Computed values

Within PBEsol, an atomically thin sheet of InScSe3 is found to have a theoretical band gap of 1.25 eV.
SeSn2Te in R-3m, No. 166 was studied in GW (G0W0 from PBE) (remark: doubtful: the step to a band edge, which was taken from another method's bands, may not hold here), where its theoretical band gap equals 0.00 eV.
FNTa in P3m1, No. 156 was studied in PBE+D3(BJ), where its theoretical band gap equals 0.00 eV.
Te8WZr in P422, No. 89 was studied in HSE06, where its theoretical band gap equals 0.00 eV.
Within PBEsol, an atomically thin sheet of GeSb2Se2Te2 is found to have a theoretical band gap of 0.45 eV.
lead titanium oxide in Amm2, No. 38 (lattice parameters set to BaTiO3 values) was studied in PBE, where its theoretical band gap equals 2.28 eV.
Within LDA, Sn3Ge2 in R-3m is found to have a theoretical band gap of 0.00 eV.
Within HSE06@PBE, CdO2Sn in P4mm, No. 99 (at a pressure of 4.5 GPa) (remark: doubtful: the step to a band edge, which was taken from another method's bands, may not hold here) is found to have a theoretical band gap of 0.74 eV.
Within PBE, an atomically thin sheet of Hf2S6Ti (ε_biax = +1% in plane) is found to have a theoretical band gap of 0.64 eV.
Within PBEsol, HfS4Sn in Imma, No. 74 (-1.5% (010) biaxial strain) (remark: doubtful: the gap is so narrow that the bands may be crossed or inverted) is found to have a theoretical band gap of 0.02 eV.
AsGaInP in P3m1, No. 156 ([0001] axis strained by -3%, remaining dimensions unchanged) was studied in GW (G0W0 from PBE), where its theoretical band gap equals 0.67 eV.
Within LDA, GaGe2InTe5 in P3m1, No. 156 (+1% (0001) biaxial strain) is found to have a theoretical band gap of 0.00 eV.